DFT results

1. Q³ α-cristobalite SiO2(101) surface (4.9 SiOH nm⁻²), band of the antisymmetric Si-Cl stretch of Cl bonded to Si (3 modes per cell) at the reacting site after the step O-SiMe3* + Si2Cl6 → O-Si(SiCl3)Cl2* + SiMe3Cl (earlier: SiMe3(NMe2) binds at O-H and loses NMe2 as HNMe2; SiCl3 = trichlorosilyl), 1.6 nm² cell: GGA-PBEsol (remark: not checked against measurements; the product may have lower forms; rough, from few k-points) IR band intensity per simulation cell (sum over both field directions parallel to the surface) 310 km/mol